1. Mo5 Ta1 Ti1 W1 (I4mm, no. 107): r2SCAN average DOS within approximately ±0.2 eV of the Fermi level 0.517 states/eV per atom
2. Co1 Ge1 Mn1 Rh1 (F-43m, no. 216), +2% [111] uniaxial strain: HSE06 average DOS within approximately ±0.2 eV of the Fermi level 0.253 states/eV per atom, degree of spin polarisation around EF 39.63 %, maximum local spin moment 3.871 μ_B
3. Mg7Tl (P-6m2): r2SCAN average DOS within approximately ±0.2 eV of the Fermi level 0.375 states/eV per atom
4. Au1 Cu1 Fe2 O4 (P-6m2, no. 187), under biaxial strain of +2.4% in the (0001) plane: LDA average DOS within approximately ±0.2 eV of the Fermi level 1.183 states/eV per atom, degree of spin polarisation around EF -28.29 %, maximum local spin moment 3.421 μ_B
5. Cu1 V1 Zn2 (P4/mmm, no. 123): LDA (remark: not the ground state) average DOS within approximately ±0.2 eV of the Fermi level 0.999 states/eV per atom, average Fermi velocity 2.418 10⁵ m/s, maximum local spin moment 0.000 μ_B
6. Ca2CeIr (Cmcm): HSE03 average DOS within approximately ±0.2 eV of the Fermi level 0.494 states/eV per atom, degree of spin polarisation around EF 3.28 %, maximum local spin moment 0.973 μ_B
7. Sb3 Se4 (R-3m, no. 166), -2.4% [11-20] uniaxial strain: rev-vdW-DF2 average DOS within approximately ±0.2 eV of the Fermi level 0.433 states/eV per atom, total energy per atom referenced to zero strain -0.185 meV per atom, uniaxial stress (tension positive) 0.094 GPa
8. As2 Si2 Ta1 V1 (P4mm, no. 99), under biaxial strain of +2.4% in the (110) plane: LDA average DOS within approximately ±0.2 eV of the Fermi level 0.256 states/eV per atom, total energy per atom referenced to zero strain 20.90 meV per atom, mean biaxial stress (tension positive) 9.046 GPa
9. HfPdHg2 (P4/mmm): PBEsol average DOS within approximately ±0.2 eV of the Fermi level 0.816 states/eV per atom
10. Ag2 Al2 Co1 (Imm2, no. 44): r2SCAN average DOS within approximately ±0.2 eV of the Fermi level 0.396 states/eV per atom
11. Al4 Cu1 Ir1 Ni2 (R-3m, no. 166): r2SCAN average DOS within approximately ±0.2 eV of the Fermi level 0.288 states/eV per atom, modulus of rigidity (Hill average) 88.52 GPa, polycrystalline Young's modulus (Hill) 228.3 GPa, C11 323.3 GPa, C12 122.4 GPa, C13 95.28 GPa
12. Au2 Ca1 Ga2 Sr1 (P-3m1, no. 164): HSE06 (remark: doubtful: the k-mesh, or the interpolation on it, may be too coarse) average DOS within approximately ±0.2 eV of the Fermi level 0.418 states/eV per atom
13. Mn1 Pt4 Ru5 (P4/mmm, no. 123): LDA (remark: not the ground state; doubtful) average DOS within approximately ±0.2 eV of the Fermi level 1.308 states/eV per atom
14. S1 Sc2 Zn1 (Cmcm, no. 63): r2SCAN average DOS within approximately ±0.2 eV of the Fermi level 0.560 states/eV per atom
15. Sc4Co2NiZn (R-3m): HSE06 average DOS within approximately ±0.2 eV of the Fermi level 0.522 states/eV per atom, modulus of rigidity (Hill average) 53.25 GPa, polycrystalline Young's modulus (Hill) 137.9 GPa, C11 187.6 GPa, C12 79.71 GPa, C13 69.68 GPa
16. Hf1 N2 Ti3 (P4mm, no. 99), +0.75% [001] uniaxial strain: r²SCAN+SOC average DOS within approximately ±0.2 eV of the Fermi level 0.454 states/eV per atom, total energy per atom referenced to zero strain 0.541 meV per atom, uniaxial stress (tension positive) 1.649 GPa
17. Nb1 Se2 Sn2 Te4 (P3m1, no. 156): PBEsol+SOC average DOS within approximately ±0.2 eV of the Fermi level 0.773 states/eV per atom
18. As2 Bi1 La4 Te1 (P2/m, no. 10): r²SCAN+SOC average DOS within approximately ±0.2 eV of the Fermi level 0.332 states/eV per atom
19. TiGa7 (Fm-3m), +1% biaxial strain in the (001) plane: HSE06 average DOS within approximately ±0.2 eV of the Fermi level 0.493 states/eV per atom, total energy per atom referenced to zero strain 1.142 meV per atom, mean biaxial stress (tension positive) 1.061 GPa
20. Cr1 Mn1 V4 (P4/mmm, no. 123), under biaxial strain of +1.2% in the (100) plane: TASK average DOS within approximately ±0.2 eV of the Fermi level 0.782 states/eV per atom
21. Co4 Sc3 Ta1 (P4/mmm, no. 123), under biaxial strain of +2% in the (001) plane: PBEsol average DOS within approximately ±0.2 eV of the Fermi level 0.965 states/eV per atom, total energy per atom referenced to zero strain 7.759 meV per atom, mean biaxial stress (tension positive) 4.208 GPa
22. Bi5 In1 Ta3 (P6/mmm, no. 191), under biaxial strain of -3% in the (10-10) plane: PBEsol average DOS within approximately ±0.2 eV of the Fermi level 0.545 states/eV per atom, total energy per atom referenced to zero strain 18.03 meV per atom, mean biaxial stress (tension positive) -3.660 GPa
23. Mo3 V1 (Fm-3m, no. 225): PBEsol average DOS within approximately ±0.2 eV of the Fermi level 0.532 states/eV per atom, average Fermi velocity 6.438 10⁵ m/s, modulus of rigidity (Hill average) 113.0 GPa, polycrystalline Young's modulus (Hill) 296.4 GPa, C11 463.1 GPa, C12 160.3 GPa
24. Al1 Ga3 N1 Sb3 (R3m, no. 160): LAK average DOS within approximately ±0.2 eV of the Fermi level 0.124 states/eV per atom